r2SCAN+rVV10+SOC run on Mg5CdS6 [C2/m], (010) surface, 5.5 Å film finished: ionization potential = 4.59 eV
DFT-r2SCAN run on monoclinic ordered Sn0.5Ge2.5C [Cm], Al at the C position (next to 2 Ge and 2 Sn), sublattice concentration 1/8 finished: substitution energy = 0.16 eV
DD-PBE0 run on hexagonal InGaSeTe [P6_3mc], Cd at the In position, sublattice concentration 1/8 (remark: doubtful) finished: net spin moment of the cell = 0.500 μB, largest spin moment on one atom = 0.058 μB
DFT-HSE06 run on tetragonal Cs2UO4 [I4/mmm], (100) facet, 4.4-Å-thick slab finished: electron affinity = 0.86 eV